At the RPBE//rev-vdW-DF2 level, the (310) surface of CuAl (C2/m) (outer planes as cut: Cu/Al2/Al/Cu at depths of 0.0/0.4/0.5/0.9 Å, axes: 12.1 × 4.1 × 6.9 Å) (remark: not checked against measurements) shows an electron work function of 4.34 eV.

At the PBEsol on r2SCAN+rVV10 geometries level, BaTiO3 (perovskite, 8 f.u. cell, 1 Zr in place of Ti) (fully optimized at 0 GPa, space group R3m, pseudocubic axes chosen so that a ≤ b ≤ c) (remark: not checked against measurements) shows a ⟨Z*_aa⟩ of Ba of 2.79 e, an average Born effective charge of Ba along the b axis of 2.79 e, an average Born effective charge of Ba along the c axis of 2.79 e, a ⟨Z*_aa⟩ of Ti of 6.00 e, an average Born effective charge of Ti along the b axis of 6.00 e and an average Born effective charge of Ti along the c axis of 6.00 e.

According to DD-PBE0 on r2SCAN geometries, an extra Al atom in ordinary-density amorphous SiO2 built by bond switching (net charge +1, mean of the cells) (remark: not checked against measurements; the glass is a bond-switching model; a lower path may be missing) has a barrier for 10 Å migration out of its deepest site of 2.19 eV.

At the RPBE-D3//r2SCAN+rVV10 level, HCl on hydroxylated w-ZnO(0001) with 5.6 bridge-bonded OH per nm² (coverage 0.92 per nm², reacted: split into Cl (on Zn) and H (on O), 1 Cl-H bond opened) (remark: not checked against measurements; the slab has an unscreened polarization field) shows a reactive chemisorption energy, gas-phase reference (negative = exothermic) of -2.23 eV.

According to r2SCAN-D4/SMD//B3LYP-D4, Ge-Si bond oxidation by H2O2 + HCl in water (SiGe, cluster model Ge(SiH3)(OH)2-SiH3) (3 additional explicit water molecules, 1 M preassociated etchant, stepwise oxidation) (remark: this method missed its lab check) has a G(reactant complex) − G(separated reactants) at 25 °C of -5.0 kJ/mol, a Gibbs energy of the first transition state relative to the separated reactants (Si-O forms, Ge-Si breaks and 2 H transfers, 25 °C) of 71.7 kJ/mol, a free energy of the bond-cleaved intermediate (no replacement group bound) with respect to the isolated reactants at 25 °C of 14.1 kJ/mol, a Gibbs energy of the second transition state relative to the separated reactants (Ge-O forms, O-O breaks and 2 H transfers, 25 °C) of 32.2 kJ/mol and a Gibbs free energy of the product complex relative to the separated reactants at 25 °C of -444.4 kJ/mol.

At the r2SCAN with semicore states level, an O atom (bonded to 2 In and 1 Ga at 1.90 to 2.14 Å) in amorphous In-Ga-O with In:Ga = 1:1 (pristine, quenched model 2) (remark: such values missed their lab check; a learned potential made the glass) shows a ¹⁷O C_Q of 6.07 MHz.

According to r2SCAN+rVV10, scandium and tantalum co-doped HfO2, monoclinic P21/c polymorph, 12.5% and 12.5% of cation sites respectively (cell and ions relaxed to zero stress, single Hf24Sc4Ta4O64 SQS cell) (remark: not checked against measurements) has a one third of the trace of the optical dielectric tensor of 4.71.

At the ωB97M-V/SMD//B3LYP-D4 with 12 explicit outer waters level, the aqueous half-reaction [V(H2O)6]³⁺ + e⁻ ⇌ [V(H2O)6]²⁺ (remark: the method's mean absolute error on like measurements is 0.19 V) shows an E⁰ vs. standard hydrogen electrode of -0.19 V.

At the r2SCAN + T-matrix and Boltzmann transport level, platinum at the magnesium position in magnesium monoxide (Fm-3m) (charge state +2, free-carrier scattering neglected) (remark: this method missed its lab check on dopants that give free carriers; the defect's scattering is probably a little low) shows a k_L (300 K, defect conc. 1e17 cm⁻³) of 53.7 W/(m K), a κ_L at 300 K with 1 × 10¹⁸ defects/cm³ of 53.4 W/(m K), a phonon thermal conductivity at 300 K and a defect density of 1 × 10¹⁹ cm⁻³ of 50.2 W/(m K), a lattice thermal conductivity at 300 K for a defect concentration of 1 × 10²⁰ cm⁻³ of 35.7 W/(m K) and a lattice thermal conductivity κ_L (300 K, 1e21 defects/cm³) of 13.2 W/(m K).

At the scalar-relativistic PBE0 level, an isolated system of one neutral yttrium atom and one neutral tellurium atom (lowest potential curve found, separated-atom asymptote set to zero) (remark: not checked against measurements) shows a two-body interaction energy at 1.4 Å separation of 54.96 eV, a two-body interaction energy at 1.5 Å separation of 38.10 eV, a two-body interaction energy at 1.6 Å separation of 25.97 eV, a two-body interaction energy at 1.8 Å separation of 10.33 eV, a two-body interaction energy at 2 Å separation of 2.104 eV and a two-body interaction energy at 2.2 Å separation of -1.922 eV.

According to r²SCAN, K on Al's site in α-Al2O3 (R-3c) has a Bader charge of the K atom in charge state -2 of 0.74 e.

At the rev-vdW-DF2//r2SCAN+rVV10 level, the reaction [C6H6N]* + Hf(NMe2)4 → NMe2* + [C6H6N]Hf(NMe2)3 (Hf(NMe2)4 = tetrakis(dimethylamido)hafnium) at a full inhibitor layer of aniline (bound by aniline → C6H6N* + ½ H2; 4.5 per nm²) on clean TiN (100) facet (1.78 nm² surface unit cell) (remark: not checked against measurements; from a constrained structure, not a true saddle; its electronic state is in doubt) shows an activation energy from the adsorbed state of 4.53 eV.

According to RPBE ΔSCF on r2SCAN+rVV10 geometries, a surface Ru atom (bonded to O and 9 Ru, and to Cl of the adsorbate; 1.1 Å below the adsorbate-free surface's top heavy atom; one of 4 alike) beside reacted Si(nPr)Cl3 (split into C3H7ClSi (on O and Ru) and 2 × Cl (on Ru)) on Ru(0001), with a quarter layer of O in hcp hollows (2×2) (coverage 0.99 per nm²) (remark: its lab check passed, but had no case like this; other products may be lower) has a Ru 3d5/2 core-electron binding energy (CEBE) from E_F on a scale anchored to one measured line of 280.08 eV and a Ru 3d5/2 CLS relative to the substrate component of 0.09 eV.

According to transition-state theory with Eckart tunneling on r2SCAN-D4//ωB97X-D3(BJ), the gas-phase oxidative addition MoCp2 + Si2H6 → Mo(SiH3)2Cp2 (remark: the same calculation in ωB97M-V missed its lab check on rates; needs a change of spin, so may be far slower; may be far slower at low pressure; a path in another spin may be far faster) has a log10 of the triplet-channel high-pressure limiting rate coefficient in cm³ molecule⁻¹ s⁻¹ at 100 °C of -19.9, a log10 of the triplet-channel high-pressure limiting rate coefficient in cm³ molecule⁻¹ s⁻¹ at 200 °C of -18.8, a log10 of the triplet-channel high-pressure limiting rate coefficient in cm³ molecule⁻¹ s⁻¹ at 300 °C of -18.0 and a log10 of the triplet-channel high-pressure limiting rate coefficient in cm³ molecule⁻¹ s⁻¹ at 400 °C of -17.4.

According to r²SCAN, decohesion between adjacent (001) planes in niobium trialuminide (I4/mmm) (D022 structure, cut between atomic planes 2.14 Å apart, with Al outermost on one side and Nb and Al on the other) has a decohesion energy without relaxation at a separation of 1.05 Å beyond the equilibrium interplanar spacing of 2.511 J/m2, a decohesion energy without relaxation at a separation of 1.4 Å beyond the equilibrium interplanar spacing of 3.299 J/m2, a decohesion energy without relaxation at a separation of 1.9 Å beyond the equilibrium interplanar spacing of 4.020 J/m2, a decohesion energy without relaxation at a separation of 2.6 Å beyond the equilibrium interplanar spacing of 4.456 J/m2, a decohesion energy without relaxation at a separation of 3.6 Å beyond the equilibrium interplanar spacing of 4.629 J/m2 and an energy per unit area to pull the two halves far apart without relaxation of 4.675 J/m2.

According to LC-ωPBE-D3(BJ)/SMD//B3LYP-D4 with no outer waters, [Al(H2O)6]³⁺(aq) + C2H6O2(aq) ⇌ [Al(C2H6O2)(H2O)5]³⁺(aq) + H2O (ligand, in any protonation state: ethylene glycol) (remark: the same calculation in ωB97M-V/SMD missed its lab check; the method's mean absolute error on like measurements is 8.8 log units) has a log K for binding at 25 °C of 1.3.

At the TASK level, C_O near the a-SiO2/a-InGaZnO4 interface (model 2) (a-SiO2 side of interface 1, d = 1.7 Å) (remark: one site in one model; the same calculation in HSE06 missed its lab check) shows a +2/+1 trap level above the valence band edge of amorphous InGaZnO4 of 1.00 eV and a +1/0 trap level above the valence band edge of amorphous InGaZnO4 of 2.19 eV.

According to RPBE//rev-vdW-DF2, *SiH3N(C(CH3)(NCH3))(CH3) dissociation to *Me-amd + *SiH3 on the Ni termination of δ-Ni2Si(100) (unit cell with b < a < c) (Me-amd: N,N'-dimethylacetamidinate) (remark: not checked against measurements) has a reaction energy for separately adsorbed reactants and products of -0.24 eV.

According to r2SCAN+rVV10 with HSE06 band edges, manganese at the tin position in romarchite (tin(II) oxide) (atoms exchanged with reservoirs of the pure elements) (remark: an unsure finite-size correction; not checked against measurements) has a defect formation energy with E_F halfway between the VBM and CBM of -0.47 eV and a favored charge state for the Fermi level at the gap center of 0.00 e.

According to ωB97M-V//ωB97X-D3(BJ), gaseous TaFCl3 (name: trichlorofluorotantalum) (remark: not checked against measurements; spin-contaminated) has an adiabatic electron affinity of 1.99 eV and an anion vertical electron detachment energy (VEDE) of 2.93 eV.

According to r2SCAN+rVV10, the tetragonal (P42/nmc) phase of Hf0.5Zr0.5O2 doped with Ca on 6.25% of cation sites, with 3.12% of the O sites vacant for charge compensation (epitaxially strained to the (001) plane of the polar phase at 0% biaxial strain, in its own lowest-energy orientation, single Hf15Zr15Ca2O62 SQS) (remark: not checked against measurements; the tetragonal cell is distorted, and is tetragonal only on average) has a calculated E_gap (counting any defect levels) of 4.46 eV.

According to r2SCAN ΔSCF on r2SCAN+rVV10 geometries, an F atom (in C5HF6O2; bonded to C; F-C 1.34 Å; one of 3 alike) of reacted hexafluoroacetylacetone (enol) (split into C5HF6O2 (on Hf) and H (on O)) on clean m-HfO2(-111) (adsorbate coverage of 0.76 per nm²) (remark: not checked against measurements; other products may be lower) has a ΔBE(F 1s) relative to F in gas-phase hfacH with F–C bond length 1.34 Å of -0.93 eV, an initial-state part of the F 1s shift (relative to F bonded to C in gaseous Hhfac, 1.34 Å from its heavy neighbour) of 0.07 eV and a final-state (screening) part of the F 1s shift (relative to F bonded to C in gaseous Hhfac, 1.34 Å from its heavy neighbour) of -1.00 eV.

According to transition-state theory on optB88-vdW//r2SCAN+rVV10, Mo(CO)6 adsorbed on a full inhibitor layer of butanal (bound by butanal → C4H7O* + ½ H2; 5.9 per nm²) on Mo (110), bare (1.54 nm² surface unit cell) (remark: not checked against measurements; with estimated vibrations) has an activation energy for molecular desorption from the Arrhenius equation at 250 °C of 0.49 eV, a log10 of the rate constant for non-dissociative desorption in s⁻¹ at 150 °C of 10.6, a log10 of the rate constant for non-dissociative desorption in s⁻¹ at 250 °C of 11.7 and a log10 of the rate constant for non-dissociative desorption in s⁻¹ at 350 °C of 12.4.

At the r2SCAN+rVV10 level, SiH2(NEt2)2 adsorbed on amorphous InGaZnO4 with 6.9 OH per nm² (intact molecule, surface coverage 0.43 nm^-2) (remark: one small patch, and a learned potential made the glass; the surface is metastable, as it has a lower form; at best metastable, as a reacted form is lower in r2SCAN+rVV10; a bond of the surface opens) shows a q_ads (Bader, net) of 0.25 e and an adsorbate-induced shift of the vacuum level of -0.08 eV.

At the optB86b-vdW level, the PtS2 monolayer supported on a polar α-In2Se3-like Ga2S3 monolayer (1×1/1×1 interface, polar sheet strained to commensurability, its P toward PtS2, contact on its CN = 4 side) (remark: not checked against measurements) shows a valence band discontinuity (E_v of PtS2 minus E_v of the polar layer) of -0.762 eV, an E_v of PtS2 (vacuum level below the polar layer set to zero) of -7.560 eV, a conduction band edge difference (PtS2 minus polar layer) of -0.883 eV and a conduction band edge E_c of PtS2 with respect to the vacuum level beneath the polar layer of -5.957 eV.

At the TASK level, amorphous In-Sn-O (In:Sn = 9:1) (remark: a learned potential made the glass; not checked against measurements) shows a mean conduction-band effective mass of 0.231 mₑ.

At the DD-RSH-CAM level, gold in an interstitial position in rutile tin(IV) oxide shows a nearest-neighbor Au-O distance (charge state +4) of 1.93 Å, a nearest-neighbor Au-O distance (charge state +3) of 1.94 Å, a nearest-neighbor Au-O distance (charge state +2) of 1.98 Å and a nearest-neighbor Au-O distance (charge state +1) of 1.98 Å.

At the GGA-PBEsol level, polar orthorhombic (Pca21) ZrO2 with Ca on 6.25% of the cation sites and W on 6.25% of the cation sites (stress-free, one quasi-random Zr28Ca2W2O64 cell) shows an average clamped static dielectric constant of 27.9, a static k value along the long a-axis at fixed strain of 23.6, a constant-strain static dielectric constant, b-axis component of 30.6 and an ε_c at fixed strain (static, polar axis) of 29.5.

At the HSE06 on r2SCAN geometries level, an O atom (bonded to 2 Ga and 1 Zn; to 1 In and 2 Ga without the defect; 3.18 Å from the defect) at an O vacancy holding one H (charge -1; as H on metal; the missing O was bonded to 2 In and 2 Zn; nearest metals In at 2.2 Å, In at 2.2 Å, Zn at 2.5 Å, Zn at 2.9 Å and Zn at 3.0 Å) in amorphous In-Ga-Zn oxide (In:Ga:Zn = 2:1:2) (remark: such values missed their lab check; a learned potential made the glass; it may ionize in a larger cell; metals trap two of the electrons, and in HSE06 such forms are almost never as stable as charge +1; includes a lasting rearrangement of the glass) shows a ¹⁷O C_Q of 4.40 MHz.

At the r2SCAN+rVV10 level, the band of the antisymmetric Ge-H stretch of GeH3 bonded to Ge (2 modes per cell) at the reacting site after the step GeH4(g) → GeH3* + H* (at neighbouring atoms of two dimers in one row (bare Ge and bare Ge)) on clean (2 × 1) Si(001) surface (2.4 nm² supercell) (remark: the product may have lower forms) shows an avg. bond length (stretching bonds) of 1.527 Å and a k_∥ (Cartesian, interatomic, along the bond) of 16.0 eV/Å².

At the GGA-PBEsol level, an ordered substitutional alloy with B occupying 1/4 of the Al sites in aluminium nitride (P6_3mc) (B4 parent lattice, cell formula Al3BN4, cell symmetry P3m1, total charge 0, layered ordering with complete (0001) planes of B) shows a lattice constant a_avg expressed for the parent unit cell of 2.994 Å and a c_avg (host-cell basis) of 4.835 Å.

At the r2SCAN+rVV10 level, an O vacancy near the interface of a-HfO2 on ML WSe2 (4.2 Å from interface 2 in a-HfO2, coordinated by 3 Hf) (remark: one site in one model; one charge is only metastable; a nearby site is lower; a lower state of another sort isn't counted; not converged with the cell's size; a lower structure may be missing; the same calculation in HSE06 missed its lab check) shows a trap energy above the valence band of 1L WSe2, +2/0 transition of 1.45 eV.